At the CCSD(T)//ωB97X-D3(BJ) level, the gas-phase dissociation CuCl(NH2) → CuCl + NH2 (remark: not checked against measurements) shows a ΔE_diss(0 K) of 2.30 eV.

At the r2SCAN-D4//ωB97X-D3(BJ) level, the splitting of a free AsClBr₂ molecule into neutral AsBr₂ and Cl fragments (remark: not checked against measurements) shows a ΔE_diss(0 K) of 3.11 eV.